Simulation summary

Task: estimate the r²SCAN shifted to the HSE06 gap result for K3GdF6 [P21/c, no. 14].
Answer: direct absorption edge (α = 1 μm⁻¹) 8.57 eV, theoretical absorption onset energy minus bandgap 0.22 eV, direct absorption edge (α = 10 μm⁻¹) 9.34 eV, linear absorption coefficient (direct transitions, 589 nm) 0.00 per μm and limiting efficiency of a 0.5-micrometre-thick solar cell based on the direct absorption spectrum 0.0 %

Q: What does r²SCAN+U+rVV10 shifted to the HSE06 gap give for Mn2AtBr3 [P-3m1, no. 164]?
A: The direct absorption edge (α = 1 μm⁻¹) is 4.09 eV, the theoretical absorption onset energy minus bandgap is 0.78 eV, the direct absorption edge (α = 10 μm⁻¹) is 4.53 eV, the linear absorption coefficient (direct transitions, 589 nm) is 0.00 per μm and the limiting efficiency of a 0.5-micrometre-thick solar cell based on the direct absorption spectrum is 0.1 %.

Q: What does r²SCAN+rVV10 shifted to the HSE06 gap give for Al2Si4O10(O2) [P-1, no. 2]?
A: The direct absorption edge (α = 1 μm⁻¹) is 6.98 eV, the theoretical absorption onset energy minus bandgap is 1.27 eV, the direct absorption edge (α = 10 μm⁻¹) is 9.49 eV, the linear absorption coefficient (direct transitions, 589 nm) is 0.00 per μm and the limiting efficiency of a 0.5-micrometre-thick solar cell based on the direct absorption spectrum is 0.0 %.

Q: What does r²SCAN shifted to the HSE06 gap give for SrGd2F8 [C2/m, no. 12]?
A: The direct absorption edge (α = 1 μm⁻¹) is 9.38 eV, the theoretical absorption onset energy minus bandgap is 0.18 eV, the direct absorption edge (α = 10 μm⁻¹) is 9.78 eV, the linear absorption coefficient (direct transitions, 589 nm) is 0.00 per μm and the limiting efficiency of a 0.5-micrometre-thick solar cell based on the direct absorption spectrum is 0.0 %.

Task: estimate the r²SCAN shifted to the HSE06 gap result for LiScTiO4 [Imma].
Answer: direct absorption edge (α = 1 μm⁻¹) 4.34 eV, theoretical absorption onset energy minus bandgap 0.17 eV, direct absorption edge (α = 10 μm⁻¹) 4.89 eV, linear absorption coefficient (direct transitions, 589 nm) 0.00 per μm and limiting efficiency of a 0.5-micrometre-thick solar cell based on the direct absorption spectrum 0.0 %

Q: What does r²SCAN shifted to the HSE06 gap give for olivine-type LiScGeO4?
A: The direct absorption edge (α = 1 μm⁻¹) is 6.14 eV, the theoretical absorption onset energy minus bandgap is 0.18 eV, the direct absorption edge (α = 10 μm⁻¹) is 6.58 eV, the linear absorption coefficient (direct transitions, 589 nm) is 0.00 per μm and the limiting efficiency of a 0.5-micrometre-thick solar cell based on the direct absorption spectrum is 0.0 %.

Task: estimate the r²SCAN shifted to the HSE06 gap result for NaGd(SO4)2 [P21/m].
Answer: direct absorption edge (α = 1 μm⁻¹) 7.37 eV, theoretical absorption onset energy minus bandgap 0.21 eV, direct absorption edge (α = 10 μm⁻¹) 9.59 eV, linear absorption coefficient (direct transitions, 589 nm) 0.00 per μm and limiting efficiency of a 0.5-micrometre-thick solar cell based on the direct absorption spectrum 0.0 %

Q: What does r²SCAN+rVV10 shifted to the HSE06 gap give for C8H5NO8U [C2/c, no. 15]?
A: The direct absorption edge (α = 1 μm⁻¹) is 4.26 eV, the theoretical absorption onset energy minus bandgap is 0.02 eV, the direct absorption edge (α = 10 μm⁻¹) is 5.01 eV, the linear absorption coefficient (direct transitions, 589 nm) is 0.00 per μm and the limiting efficiency of a 0.5-micrometre-thick solar cell based on the direct absorption spectrum is 0.0 %.

Q: What does r²SCAN+rVV10 shifted to the HSE06 gap give for Ga2SeS2 [I41md, no. 109]?
A: The direct absorption edge (α = 1 μm⁻¹) is 3.55 eV, the theoretical absorption onset energy minus bandgap is 0.04 eV, the direct absorption edge (α = 10 μm⁻¹) is 4.09 eV, the linear absorption coefficient (direct transitions, 589 nm) is 0.00 per μm and the limiting efficiency of a 0.5-micrometre-thick solar cell based on the direct absorption spectrum is 1.0 %.

Task: estimate the r²SCAN shifted to the HSE06 gap result for CsNpNbO6 [Imma, no. 74].
Answer: direct absorption edge (α = 1 μm⁻¹) 3.80 eV, theoretical absorption onset energy minus bandgap 0.56 eV, direct absorption edge (α = 10 μm⁻¹) 4.06 eV, linear absorption coefficient (direct transitions, 589 nm) 0.00 per μm and limiting efficiency of a 0.5-micrometre-thick solar cell based on the direct absorption spectrum 0.3 %

Task: estimate the r²SCAN+rVV10 shifted to the HSE06 gap result for C4H3AgN2O [P21/c, no. 14].
Answer: direct absorption edge (α = 1 μm⁻¹) 4.03 eV, theoretical absorption onset energy minus bandgap 0.24 eV, direct absorption edge (α = 10 μm⁻¹) 4.30 eV, linear absorption coefficient (direct transitions, 589 nm) 0.00 per μm and limiting efficiency of a 0.5-micrometre-thick solar cell based on the direct absorption spectrum 0.0 %

Q: What does r²SCAN+U shifted to the HSE06 gap give for NaMnMoF6 [P-31c, no. 163]?
A: The direct absorption edge (α = 1 μm⁻¹) is 5.34 eV, the theoretical absorption onset energy minus bandgap is 0.97 eV, the direct absorption edge (α = 10 μm⁻¹) is 8.36 eV, the linear absorption coefficient (direct transitions, 589 nm) is 0.00 per μm and the limiting efficiency of a 0.5-micrometre-thick solar cell based on the direct absorption spectrum is 0.0 %.

Q: What does r²SCAN shifted to the HSE06 gap give for Tm2OS2 [P21/c] (remark: 4f levels left out)?
A: The direct absorption edge (α = 1 μm⁻¹) is 3.80 eV, the theoretical absorption onset energy minus bandgap is 0.12 eV, the direct absorption edge (α = 10 μm⁻¹) is 4.21 eV, the linear absorption coefficient (direct transitions, 589 nm) is 0.00 per μm and the limiting efficiency of a 0.5-micrometre-thick solar cell based on the direct absorption spectrum is 0.3 %.

Task: estimate the r²SCAN shifted to the HSE06 gap result for SmV2O6(IO3) [Pbcm, no. 57] (remark: 4f levels left out).
Answer: direct absorption edge (α = 1 μm⁻¹) 3.94 eV, theoretical absorption onset energy minus bandgap 0.08 eV, direct absorption edge (α = 10 μm⁻¹) 4.38 eV, linear absorption coefficient (direct transitions, 589 nm) 0.00 per μm and limiting efficiency of a 0.5-micrometre-thick solar cell based on the direct absorption spectrum 0.1 %

Task: estimate the r²SCAN+U+rVV10 shifted to the HSE06 gap result for KMgCoCl5 [C2/c].
Answer: direct absorption edge (α = 1 μm⁻¹) 4.81 eV, theoretical absorption onset energy minus bandgap 0.00 eV, direct absorption edge (α = 10 μm⁻¹) 4.87 eV, linear absorption coefficient (direct transitions, 589 nm) 0.00 per μm and limiting efficiency of a 0.5-micrometre-thick solar cell based on the direct absorption spectrum 0.0 %

Task: estimate the r²SCAN+rVV10 shifted to the HSE06 gap result for C8H12Li2N2O13 [P21/m, no. 11].
Answer: direct absorption edge (α = 1 μm⁻¹) 4.33 eV, theoretical absorption onset energy minus bandgap 0.26 eV, direct absorption edge (α = 10 μm⁻¹) 4.67 eV, linear absorption coefficient (direct transitions, 589 nm) 0.00 per μm and limiting efficiency of a 0.5-micrometre-thick solar cell based on the direct absorption spectrum 0.0 %

Q: What does r²SCAN shifted to the HSE06 gap give for Li5SbO4 [P21/m, no. 11]?
A: The direct absorption edge (α = 1 μm⁻¹) is 4.43 eV, the theoretical absorption onset energy minus bandgap is 0.34 eV, the direct absorption edge (α = 10 μm⁻¹) is 4.56 eV, the linear absorption coefficient (direct transitions, 589 nm) is 0.00 per μm and the limiting efficiency of a 0.5-micrometre-thick solar cell based on the direct absorption spectrum is 0.0 %.

Task: estimate the r²SCAN shifted to the HSE06 gap+SOC result for ordered KI0.8Cl0.2 [Immm, no. 71].
Answer: direct absorption edge (α = 1 μm⁻¹) 4.80 eV, theoretical absorption onset energy minus bandgap 0.09 eV, direct absorption edge (α = 10 μm⁻¹) 5.87 eV, linear absorption coefficient (direct transitions, 589 nm) 0.00 per μm and limiting efficiency of a 0.5-micrometre-thick solar cell based on the direct absorption spectrum 0.0 %

Task: estimate the r²SCAN shifted to the HSE06 gap result for Cs3Gd(PO4)2 [P21, no. 4].
Answer: direct absorption edge (α = 1 μm⁻¹) 6.31 eV, theoretical absorption onset energy minus bandgap 0.12 eV, direct absorption edge (α = 10 μm⁻¹) 7.70 eV, linear absorption coefficient (direct transitions, 589 nm) 0.00 per μm and limiting efficiency of a 0.5-micrometre-thick solar cell based on the direct absorption spectrum 0.0 %

Task: estimate the r²SCAN+U shifted to the HSE06 gap result for Y2NiTiO6 [R3, no. 146].
Answer: direct absorption edge (α = 1 μm⁻¹) 4.70 eV, theoretical absorption onset energy minus bandgap 0.06 eV, direct absorption edge (α = 10 μm⁻¹) 4.77 eV, linear absorption coefficient (direct transitions, 589 nm) 0.00 per μm and limiting efficiency of a 0.5-micrometre-thick solar cell based on the direct absorption spectrum 0.0 %

Task: estimate the r²SCAN shifted to the HSE06 gap result for PbAc2MgO6 [P21/c].
Answer: direct absorption edge (α = 1 μm⁻¹) 3.86 eV, theoretical absorption onset energy minus bandgap 0.35 eV, direct absorption edge (α = 10 μm⁻¹) 4.15 eV, linear absorption coefficient (direct transitions, 589 nm) 0.00 per μm and limiting efficiency of a 0.5-micrometre-thick solar cell based on the direct absorption spectrum 0.1 %

Task: estimate the r²SCAN+rVV10 shifted to the HSE06 gap result for C2H2BrN3Zn [P21/c, no. 14].
Answer: direct absorption edge (α = 1 μm⁻¹) 5.86 eV, theoretical absorption onset energy minus bandgap 0.03 eV, direct absorption edge (α = 10 μm⁻¹) 6.25 eV, linear absorption coefficient (direct transitions, 589 nm) 0.00 per μm and limiting efficiency of a 0.5-micrometre-thick solar cell based on the direct absorption spectrum 0.0 %

Q: What does r²SCAN+rVV10 shifted to the HSE06 gap give for dipotassium tetrachloroplatinate [P4/mmm, no. 123]?
A: The direct absorption edge (α = 1 μm⁻¹) is 5.40 eV, the theoretical absorption onset energy minus bandgap is 2.12 eV, the direct absorption edge (α = 10 μm⁻¹) is 5.74 eV, the linear absorption coefficient (direct transitions, 589 nm) is 0.00 per μm and the limiting efficiency of a 0.5-micrometre-thick solar cell based on the direct absorption spectrum is 0.0 %.

Task: estimate the r²SCAN+rVV10 shifted to the HSE06 gap result for cadmium hydroxide bromide [P63mc, no. 186].
Answer: direct absorption edge (α = 1 μm⁻¹) 3.07 eV, theoretical absorption onset energy minus bandgap 0.17 eV, direct absorption edge (α = 10 μm⁻¹) 4.93 eV, linear absorption coefficient (direct transitions, 589 nm) 0.00 per μm and limiting efficiency of a 0.5-micrometre-thick solar cell based on the direct absorption spectrum 3.7 %

Task: estimate the r²SCAN+U shifted to the HSE06 gap result for MnP3O9 [Cc].
Answer: direct absorption edge (α = 1 μm⁻¹) 3.51 eV, theoretical absorption onset energy minus bandgap 0.03 eV, direct absorption edge (α = 10 μm⁻¹) 3.58 eV, linear absorption coefficient (direct transitions, 589 nm) 0.00 per μm and limiting efficiency of a 0.5-micrometre-thick solar cell based on the direct absorption spectrum 0.8 %

Task: estimate the r²SCAN+rVV10 shifted to the HSE06 gap result for C11H10N4 [P-1, no. 2].
Answer: direct absorption edge (α = 1 μm⁻¹) 3.83 eV, theoretical absorption onset energy minus bandgap 0.08 eV, direct absorption edge (α = 10 μm⁻¹) 4.00 eV, linear absorption coefficient (direct transitions, 589 nm) 0.00 per μm and limiting efficiency of a 0.5-micrometre-thick solar cell based on the direct absorption spectrum 0.2 %

Q: What does r²SCAN+U shifted to the HSE06 gap give for CrMoO4F [P4/nmm]?
A: The direct absorption edge (α = 1 μm⁻¹) is 4.30 eV, the theoretical absorption onset energy minus bandgap is 0.43 eV, the direct absorption edge (α = 10 μm⁻¹) is 4.46 eV, the linear absorption coefficient (direct transitions, 589 nm) is 0.00 per μm and the limiting efficiency of a 0.5-micrometre-thick solar cell based on the direct absorption spectrum is 0.0 %.

Q: What does r²SCAN+rVV10 shifted to the HSE06 gap give for Ba2HOBr [Cmme, no. 67]?
A: The direct absorption edge (α = 1 μm⁻¹) is 4.95 eV, the theoretical absorption onset energy minus bandgap is 0.50 eV, the direct absorption edge (α = 10 μm⁻¹) is 5.22 eV, the linear absorption coefficient (direct transitions, 589 nm) is 0.00 per μm and the limiting efficiency of a 0.5-micrometre-thick solar cell based on the direct absorption spectrum is 0.0 %.

Task: estimate the r²SCAN+rVV10 shifted to the HSE06 gap result for TlAg2IrCl6 [R-3, no. 148].
Answer: direct absorption edge (α = 1 μm⁻¹) 3.52 eV, theoretical absorption onset energy minus bandgap 0.34 eV, direct absorption edge (α = 10 μm⁻¹) 4.80 eV, linear absorption coefficient (direct transitions, 589 nm) 0.00 per μm and limiting efficiency of a 0.5-micrometre-thick solar cell based on the direct absorption spectrum 1.3 %

Task: estimate the r²SCAN shifted to the HSE06 gap result for SrCuO2(O2) [P-1, no. 2].
Answer: direct absorption edge (α = 1 μm⁻¹) 2.84 eV, theoretical absorption onset energy minus bandgap 0.09 eV, direct absorption edge (α = 10 μm⁻¹) 2.87 eV, linear absorption coefficient (direct transitions, 589 nm) 0.00 per μm and limiting efficiency of a 0.5-micrometre-thick solar cell based on the direct absorption spectrum 6.3 %

Q: What does r²SCAN shifted to the HSE06 gap give for BaSrCaWO6 [P222, no. 16]?
A: The direct absorption edge (α = 1 μm⁻¹) is 4.76 eV, the theoretical absorption onset energy minus bandgap is 0.41 eV, the direct absorption edge (α = 10 μm⁻¹) is 4.97 eV, the linear absorption coefficient (direct transitions, 589 nm) is 0.00 per μm and the limiting efficiency of a 0.5-micrometre-thick solar cell based on the direct absorption spectrum is 0.0 %.

Task: estimate the r²SCAN shifted to the HSE06 gap result for Rb2Be3S4 [Ibam, no. 72].
Answer: direct absorption edge (α = 1 μm⁻¹) 5.21 eV, theoretical absorption onset energy minus bandgap 0.86 eV, direct absorption edge (α = 10 μm⁻¹) 5.80 eV, linear absorption coefficient (direct transitions, 589 nm) 0.00 per μm and limiting efficiency of a 0.5-micrometre-thick solar cell based on the direct absorption spectrum 0.0 %